{"compound": "BiSb3Te6", "space_group": "Cm", "method": "PBE+rVV10L", "remark": "doubtful: the average over energy may be far from the value at the Fermi level itself, and can even change the other way", "electronic density of states near the Fermi level (within about 0.4 eV) [states/eV per atom]": 0.104}
{"compound": "Ag6GaSn", "space_group": "P-6m2", "method": "DFT-LDA", "electronic density of states near the Fermi level (within about 0.4 eV) [states/eV per atom]": 0.304}
{"compound": "WMoGe2Si2", "space_group": "Amm2", "system": "substitutional hafnium on the tungsten site (Hf(W)), doped with 16.7% hafnium", "method": "DFT (PBE)", "electronic density of states near the Fermi level (within about 0.4 eV) [states/eV per atom]": 0.261}
{"compound": "Ta2WMoSe8", "space_group": "Pmm2", "system": "neutral selenium-site vacancy (V(Se)) (next to 2 Mo and 1 Ta), supercell of 24 atoms", "method": "PBE+D3(BJ)", "remark": "doubtful", "electronic density of states near the Fermi level (within about 0.4 eV) [states/eV per atom]": 0.449}
{"compound": "HfTiC", "space_group": "Cmmm", "system": "substitutional vanadium on the titanium site, 1-in-8 replacement", "method": "r2SCAN meta-GGA", "electronic density of states near the Fermi level (within about 0.4 eV) [states/eV per atom]": 0.525}
{"compound": "TiVSiGe", "space_group": "Pmm2", "method": "r2SCAN meta-GGA", "electronic density of states near the Fermi level (within about 0.4 eV) [states/eV per atom]": 0.589}
{"compound": "skutterudite EuRu4P12", "system": "neutral ruthenium on the phosphorus site (Ru(P)), supercell of 34 atoms", "method": "r2SCAN meta-GGA", "remark": "doubtful", "electronic density of states near the Fermi level (within about 0.4 eV) [states/eV per atom]": 0.327, "spin polarization near the Fermi level [%]": 33.54}
{"compound": "TaMo3S6Se2", "space_group": "Imm2", "method": "GFN1-xTB (tight binding)", "electronic density of states near the Fermi level (within about 0.4 eV) [states/eV per atom]": 0.343}
{"compound": "boron carbide (B13C2)", "method": "DFT (PBE)", "electronic density of states near the Fermi level (within about 0.4 eV) [states/eV per atom]": 0.207}
{"compound": "GeSi4C", "space_group": "P3m1", "system": "neutral silicon-site vacancy (V(Si)) (site 2 of 4), supercell of 24 atoms", "method": "revPBE", "electronic density of states near the Fermi level (within about 0.4 eV) [states/eV per atom]": 0.170}
{"compound": "NiAs-type CrTe", "space_group": "P63/mmc", "method": "WC", "electronic density of states near the Fermi level (within about 0.4 eV) [states/eV per atom]": 0.676, "spin polarization near the Fermi level [%]": 33.30, "largest single-site spin moment (m_max) [μ_B]": 3.046, "expt.": "ordered moment 2.45 μB (NiAs type, for Cr)"}
{"compound": "In4Te3", "space_group": "R-3m", "system": "neutral indium-site vacancy (V(In)) (next to 6 Te), supercell of 28 atoms", "method": "r2SCAN meta-GGA", "electronic density of states near the Fermi level (within about 0.4 eV) [states/eV per atom]": 0.394}
{"compound": "Ti2MnCo", "space_group": "Fm-3m", "system": "neutral titanium on the manganese site (Ti(Mn)), supercell of 32 atoms", "method": "DFT (PBEsol)", "electronic density of states near the Fermi level (within about 0.4 eV) [states/eV per atom]": 0.684}
{"compound": "LaFeSi", "space_group": "P4/nmm", "system": "substitutional zinc on the iron site (Zn(Fe)), 1-in-8 replacement", "method": "DFT (PBEsol)", "electronic density of states near the Fermi level (within about 0.4 eV) [states/eV per atom]": 0.781}
{"compound": "VOBr", "system": "two-dimensional crystal", "method": "DFT (PBE)", "electronic density of states near the Fermi level (within about 0.4 eV) [states/eV per atom]": 0.759, "spin polarization near the Fermi level [%]": 99.94, "largest single-site spin moment (m_max) [μ_B]": 1.520}
{"compound": "Bi2FeRuO6", "space_group": "R3", "method": "DFT (PBEsol)", "electronic density of states near the Fermi level (within about 0.4 eV) [states/eV per atom]": 0.705, "spin polarization near the Fermi level [%]": -1.16, "largest single-site spin moment (m_max) [μ_B]": 3.631}